Simulation summary

SevenNet-l3i5 (machine-learned potential) gives the (111) γ′-NbCo<sub>3</sub> surface (d<sub>slab</sub> = 8.3 Å) a surface energy of 1.76 J/m^2.
PET-OMat-S (machine-learned potential) predicts that the (111) surface of Co in Fm-3m (8.1 Å film) has a surface energy of 2.06 J/m^2. As measured, Co (Fm-3m) has a mean surface energy of 2.282 J/m² (high temperature, near melting point).
PBE+D3(BJ) gives the (001) surface of alpha-cristobalite GeO2 in P41212 (9.1 Å film) (remark: doubtful: it includes the strain energy of another functional's geometry) a surface energy of 1.48 J/m^2.
PET-MAD-S 1.6 (machine-learned potential) gives the (001) cubic scandium dodecaboride surface (d<sub>slab</sub> = 11.1 Å) a surface energy of 3.79 J/m^2.
SevenNet-l3i5 (machine-learned potential) predicts that the (100) Ba<sub>2</sub>SnPbO<sub>6</sub> surface in I4/m (d<sub>slab</sub> = 8.9 Å) has a surface energy of 0.83 J/m^2.
PBE gives the (110) surface of L10 NiPd in P4/mmm (9.4 Å film) (remark: doubtful: it includes the strain energy of another functional's geometry) a surface energy of 1.68 J/m^2.
MACE-MPA-0 (machine-learned potential) gives the (001) surface of ZnSiO3 in C2/m (11.0 Å film) a surface energy of 0.67 J/m^2.
WC gives the (0001) rhombohedral elemental antimony surface in R-3m (d<sub>slab</sub> = 7.4 Å) (remark: doubtful: it includes the strain energy of another functional's geometry) a surface energy of 0.26 J/m^2.
PET-OMat-S (machine-learned potential) predicts that the (11-20) Ge<sub>4</sub>Si<sub>3</sub>C surface in P3m1 (d<sub>slab</sub> = 9.4 Å) has a surface energy of 0.50 J/m^2.
SevenNet-l3i5 (machine-learned potential) gives the (001) surface of rock-salt SnTe in Fm-3m (9.6 Å film) a surface energy of 0.20 J/m^2.
SevenNet-0 (machine-learned potential) predicts that a (001)-oriented surface of calcium diiodide (CaI<sub>2</sub>) in Pnnm (d<sub>slab</sub> = 9.1 Å) has a surface energy of 0.20 J/m^2.
PBEsol+D3 predicts that the (100) ordered Mg<sub>0.2</sub>Zn<sub>0.8</sub>S surface in I-4 (d<sub>slab</sub> = 17.1 Å) (remark: doubtful: it includes the strain energy of another functional's geometry) has a surface energy of 1.32 J/m^2.
PBEsol predicts that the (110) ordered PdGe<sub>0.5</sub>Si<sub>0.5</sub> surface in P4/mmm (d<sub>slab</sub> = 4.3 Å) (remark: doubtful: it includes the strain energy of another functional's geometry) has a surface energy of 0.90 J/m^2.
PBE gives the (11-20) ordered Cs<sub>0.25</sub>K<sub>0.75</sub>Cl surface in R-3m (d<sub>slab</sub> = 6.9 Å) a surface energy of 0.23 J/m^2.
PBE gives a (001)-oriented surface of tungsten digermanide (WGe<sub>2</sub>) in I4/mmm (d<sub>slab</sub> = 12.3 Å) (remark: doubtful: it includes the strain energy of another functional's geometry) a surface energy of 1.43 J/m^2.
bond-order (force field) predicts that the (10-10) wurtzite cadmium(II) selenide surface in P6<sub>3</sub>mc (d<sub>slab</sub> = 14.9 Å) has a surface energy of 0.64 J/m^2.
PBE predicts that the (11-20) AlCu surface in R-3m (d<sub>slab</sub> = 9.6 Å) (remark: doubtful: it includes the strain energy of another functional's geometry) has a surface energy of 1.09 J/m^2.
PBEsol gives a (001)-oriented surface of zirconium ruthenium phosphide (ZrRuP) in Pnma (d<sub>slab</sub> = 10.9 Å) a surface energy of 2.62 J/m^2.
PET-OMat-S (machine-learned potential) predicts that the (010) ordered Ga<sub>0.5</sub>Al<sub>0.5</sub>As surface in Cm (d<sub>slab</sub> = 8.0 Å) has a surface energy of 0.63 J/m^2.
PBEsol predicts that the (110) Cr<sub>2</sub>In surface in I4/mmm (d<sub>slab</sub> = 8.5 Å) has a surface energy of 1.61 J/m^2.
PET-MAD-S 1.6 (machine-learned potential) gives the (11-20) CSi<sub>7</sub> surface in P3m1 (d<sub>slab</sub> = 5.4 Å) a surface energy of 1.07 J/m^2.
WC predicts that the (100) Sr<sub>2</sub>InSbN<sub>4</sub> surface in C2/m (d<sub>slab</sub> = 11.6 Å) (remark: doubtful: it includes the strain energy of another functional's geometry) has a surface energy of 1.93 J/m^2.
PBEsol gives the (110) Ti<sub>4</sub>AgCu surface in P4/mmm (d<sub>slab</sub> = 8.2 Å) a surface energy of 2.12 J/m^2.
PW91 gives the (11-20) ordered Mg<sub>0.5</sub>Zn<sub>0.5</sub>Te surface in R3m (d<sub>slab</sub> = 11.0 Å) (remark: doubtful: it includes the strain energy of another functional's geometry) a surface energy of 0.26 J/m^2.
PBE predicts that the (100) PtNiSi<sub>2</sub> surface in Pmn2<sub>1</sub> (d<sub>slab</sub> = 5.3 Å) has a surface energy of 1.55 J/m^2.
MACE-MPA-0 (machine-learned potential) predicts that the (110) surface of thortveitite-type In2Ge2O7 in C2/m (5.2 Å film) has a surface energy of 0.79 J/m^2.
PBEsol predicts that the (010) GeSi<sub>2</sub>N<sub>4</sub> surface in P2<sub>1</sub>/m (d<sub>slab</sub> = 7.4 Å) has a surface energy of 2.59 J/m^2.
PBEsol gives the (11-20) PbSiGe<sub>2</sub> surface in P3m1 (d<sub>slab</sub> = 6.3 Å) a surface energy of 0.70 J/m^2.
WC gives the (001) ScAu<sub>2</sub> surface in I4/mmm (d<sub>slab</sub> = 4.4 Å) (remark: doubtful: it includes the strain energy of another functional's geometry) a surface energy of 1.78 J/m^2.
rSCAN gives the (11-20) ordered In<sub>0.5</sub>Al<sub>0.5</sub>P surface in P3m1 (d<sub>slab</sub> = 8.0 Å) (remark: doubtful: it includes the strain energy of another functional's geometry) a surface energy of 0.72 J/m^2.
MACE-MPA-0 (machine-learned potential) predicts that the (11-20) ZrRuN<sub>2</sub> surface in R-3m (d<sub>slab</sub> = 9.9 Å) has a surface energy of 1.44 J/m^2.
r²SCAN gives the (010) surface of MgSc2GeO6 in P21/c (10.6 Å film) a surface energy of 1.60 J/m^2.